Computed values

Calculations on Sc₈Bi₃SbS₄ [Fmm2, #42] with r2SCAN meta-GGA yield a mean distance from Bi to its 6 nearest neighbours of 2.961 Å.